DFT results

PBEsol on HSE06 geometries gives a vacancy of Ga next to a vacancy of P in zinc-blende GaP (F-43m) (charge +2, spin 1, about Cs symmetry, nucleus: P with 4 Ga at 2.36 to 2.37 Å, 3.89 Å from the atom with the most spin, mean of 2 alike) (remark: the isotropic part lacks core polarization; in a test radical the isotropic part was over 25% off the all-electron value) a ³¹P isotropic hyperfine interaction a_iso of 17.1 MHz and an axial hyperfine parameter b of phosphorus-31 (with A∥ = a + 2b) of 7.38 MHz.

PBEsol on HSE06 geometries predicts that the H_i–P_Si center in alpha-quartz silica (charge +1, spin 1/2, about C1 symmetry, nucleus: P with 3 O at 1.51 to 1.55 Å, part of the defect and with the most spin) (remark: this charge is never the stable one; the isotropic part lacks core polarization; in a test radical the isotropic part was over 25% off the all-electron value) has a ³¹P isotropic hyperfine interaction a_iso of 2496 MHz and an axial hyperfine parameter b of phosphorus-31 (with A∥ = a + 2b) of 167 MHz.

r2SCAN on HSE06 geometries gives P_i in zinc-blende indium phosphide (F-43m) (charge +2, spin 1/2, about C3v symmetry, nucleus: P with 4 In at 2.56 to 2.57 Å, 3.19 Å from the atom with the most spin) (remark: this charge is never the stable one; the isotropic part lacks core polarization) a ³¹P isotropic hyperfine interaction a_iso of 77.8 MHz and an axial hyperfine parameter b of phosphorus-31 (with A∥ = a + 2b) of 3.31 MHz.

r2SCAN on HSE06 geometries predicts that P on O's site in InGaZnO4 (P2/m) (Ga and Zn ordered in rows, charge 0, spin 1/2, on the O site with 2 Ga and 2 Zn at a mean 2.03 Å, about Cs symmetry, nucleus: P with 2 Ga at 2.21 Å and 2 Zn at 2.22 to 2.42 Å, part of the defect and with the most spin) (remark: this charge is never the stable one; the isotropic part lacks core polarization) has a ³¹P isotropic hyperfine interaction a_iso of 281 MHz and an axial hyperfine parameter b of phosphorus-31 (with A∥ = a + 2b) of 220 MHz.

r2SCAN on HSE06 geometries predicts that N on C's site next to P on C's site in 4H-SiC (P63mc) (4H polytype, charge +1, spin 1/2, on the hexagonal site of C and the hexagonal site of C, about C1 symmetry, nucleus: P with 4 Si at 2.15 to 2.20 Å, part of the defect, 2.2 Å from the atom with the most spin) (remark: sensitive to the k-mesh; the isotropic part lacks core polarization) has a ³¹P isotropic hyperfine interaction a_iso of 105 MHz and an axial hyperfine parameter b of phosphorus-31 (with A∥ = a + 2b) of 3.12 MHz.

DD-PBE0 on HSE06 geometries gives P on Si's site next to interstitial H in Si2N2O (Cmc21) (charge +1, spin 1/2, about C1 symmetry, nucleus: P with 1 O at 1.55 Å and 3 N at 1.64 Å, part of the defect, 3.09 Å from the atom with the most spin) (remark: this charge is never the stable one; the isotropic part lacks core polarization) a ³¹P isotropic hyperfine interaction a_iso of 0.34 MHz and an axial hyperfine parameter b of phosphorus-31 (with A∥ = a + 2b) of 1.19 MHz.

HSE06 gives the P_Si–P_Si center in β-silicon nitride (P63/m) (charge +1, spin 1/2, about C1 symmetry, nucleus: P with 4 N at 1.68 to 2.08 Å, part of the defect and with the most spin) (remark: this charge is never the stable one; the isotropic part lacks core polarization) a ³¹P isotropic hyperfine interaction a_iso of 3190 MHz and an axial hyperfine parameter b of phosphorus-31 (with A∥ = a + 2b) of 150 MHz.

r2SCAN on HSE06 geometries predicts that the V_Si–P_Ge center in zinc-blende SiGe (an ordered alloy, charge 0, spin 1/2, about Cs symmetry, nucleus: P with 3 Si at 2.30 Å, part of the defect, 3.86 Å from the atom with the most spin) (remark: the isotropic part lacks core polarization) has a ³¹P isotropic hyperfine interaction a_iso of 24.5 MHz and an axial hyperfine parameter b of phosphorus-31 (with A∥ = a + 2b) of 1.83 MHz.

HSE06 predicts that P_O in rock-salt magnesium oxide (charge +2, spin 1/2, about C2 symmetry, nucleus: P with 1 O at 1.74 Å and 4 Mg at 2.24 to 2.41 Å, part of the defect and with the most spin) (remark: this charge is never the stable one; the isotropic part lacks core polarization) has a ³¹P isotropic hyperfine interaction a_iso of 81.2 MHz and an axial hyperfine parameter b of phosphorus-31 (with A∥ = a + 2b) of 264 MHz.

r2SCAN on HSE06 geometries predicts that the V_N–P_N center in wurtzite gallium nitride (charge 0, spin 1/2, about Cs symmetry, nucleus: P with 4 Ga at 2.21 to 2.26 Å, part of the defect, 3.57 Å from the atom with the most spin) (remark: the isotropic part lacks core polarization) has a ³¹P isotropic hyperfine interaction a_iso of -21.4 MHz and an axial hyperfine parameter b of phosphorus-31 (with A∥ = a + 2b) of -1.48 MHz.

PBEsol on HSE06 geometries predicts that P on Al's site in α-Al2O3 (R-3c) (charge +1, spin 1/2, about C3 symmetry, nucleus: P with 3 O at 1.64 Å, part of the defect and with the most spin) (remark: this charge is never the stable one; the isotropic part lacks core polarization; in a test radical the isotropic part was over 25% off the all-electron value) has a ³¹P isotropic hyperfine interaction a_iso of 5698 MHz and an axial hyperfine parameter b of phosphorus-31 (with A∥ = a + 2b) of 121 MHz.

PBEsol on HSE06 geometries predicts that P_N in 2H-aluminum nitride (charge +3, spin 1/2, about C1 symmetry, nucleus: P with 1 N at 1.78 Å and 4 Al at 2.22 to 2.51 Å, part of the defect and with the most spin) (remark: a lower, rearranged state exists; the isotropic part lacks core polarization; in a test radical the isotropic part was over 25% off the all-electron value) has a ³¹P isotropic hyperfine interaction a_iso of 80.3 MHz and an axial hyperfine parameter b of phosphorus-31 (with A∥ = a + 2b) of 187 MHz.